DFT results

- hydroxylated monoclinic HfO2(-111), with 2.3 terminal OH and 2.3 bridging OH per nm², surface Hf atom (bonded to 6 O, and to Cl of the adsorbate; 1.6 Å below the adsorbate-free surface's top heavy atom; one of 2 alike) beside intact adsorbed TaCl5, coverage 0.76 per nm²: r2SCAN ΔSCF on r2SCAN+rVV10 geometries (remark: its lab check passed, but had no case like this; its calibration, in a metal, may not carry over; a bond of the surface opens; less sure for a transition metal in a compound) Hf 4f7/2 BE (vs. E_vac of the adsorbate-free surface, one-point calibration to experiment) 21.53 eV